Computed values

Within LAK with a full core hole on r2SCAN geometries, the O atom (of those within 4 Å) whose 1s level changes most at an O vacancy (charge +2) in non-crystalline In–Ga–Zn oxide with [In]:[Ga]:[Zn] = 1:1:2 (remark: such values missed their lab check; a learned potential made the glass; some sites aren't minima in HSE06; most sites include a lasting rearrangement of the glass) is found to have a standard deviation (1σ) of the O K-edge absorption centroid shift over 35 sites of 0.24 eV, a shift in the centre of gravity of the O K-edge absorption with respect to the same atom in the absence of the defect, mean across the 3 sites with 1 Ga and 2 Zn bonded neighbours of 0.08 eV, a shift in the centre of gravity of the O K-edge absorption with respect to the same atom in the absence of the defect, mean across the 5 sites with 1 Ga and 3 Zn bonded neighbours of -0.17 eV, a shift in the centre of gravity of the O K-edge absorption with respect to the same atom in the absence of the defect, mean across the 3 sites with 2 In and 2 Zn bonded neighbours of -0.16 eV, an O K-edge XANES centre-of-gravity shift relative to the defect-free host at the same atom, averaged over the 3 sites coordinated by 1 In, 1 Ga and 1 Zn of 0.04 eV and an O K-edge XANES centre-of-gravity shift relative to the defect-free host at the same atom, averaged over the 5 sites coordinated by 1 In, 1 Ga and 2 Zn of 0.10 eV.
The O atom (of those within 4 Å) whose 1s level changes most at an O vacancy (charge 0) in non-crystalline In–Ga–Zn oxide with [In]:[Ga]:[Zn] = 1:2:1 was studied in r2SCAN with half a core hole (remark: such values missed their lab check; a learned potential made the glass; some sites include a lasting rearrangement of the glass), where its standard deviation (1σ) of the O K-edge absorption centroid shift over 32 sites equals 0.22 eV, its shift in the centre of gravity of the O K-edge absorption with respect to the same atom in the absence of the defect, mean across the 7 sites with 2 Ga and 1 Zn bonded neighbours equals -0.10 eV, its shift in the centre of gravity of the O K-edge absorption with respect to the same atom in the absence of the defect, mean across the 3 sites with 2 In and 1 Ga bonded neighbours equals -0.05 eV, its shift in the centre of gravity of the O K-edge absorption with respect to the same atom in the absence of the defect, mean across the 4 sites with 1 In and 2 Ga bonded neighbours equals -0.12 eV, its O K-edge XANES centre-of-gravity shift relative to the defect-free host at the same atom, averaged over the 9 sites coordinated by 1 In, 1 Ga and 1 Zn equals 0.07 eV and its O K-edge XANES centre-of-gravity shift relative to the defect-free host at the same atom, averaged over the 3 sites coordinated by 1 In, 1 Ga and 2 Zn equals -0.35 eV.